{"compound": "Mo", "space_group": "Fm-3m", "method": "MACE-MPA-0 (machine-learned potential)", "energy relative to the body-centred cubic (bcc) structure [meV per atom]": 421.0}
{"compound": "In", "space_group": "Fm-3m", "method": "PET-MAD-S 1.6 (machine-learned potential)", "energy relative to the body-centred cubic (bcc) structure [meV per atom]": -23.96}